Calculations on Ni_Al in 2H-aluminum nitride (charge +1, spin 1, about C3v symmetry, nucleus: Ni with 4 N at 1.89 to 1.93 Å, part of the defect and with the most spin) with r2SCAN on HSE06 geometries (remark: transition-metal guests' couplings missed their lab check; may be spin-contaminated; the orbital term is left out, and may be large) yield a b(⁶¹Ni) (A∥ = a_iso + 2b) of 29.4 MHz.